Ti at the Σ5 (310)[001] symmetric tilt grain boundary in fcc Ir, substituting for Ir 2.3 Å from the boundary plane, one solute atom per 0.94 nm²
functional: r²SCAN
remark: this method missed its lab check
segregation energy relative to a substitutional site in bulk Ir (negative = favorable segregation): -0.02 eV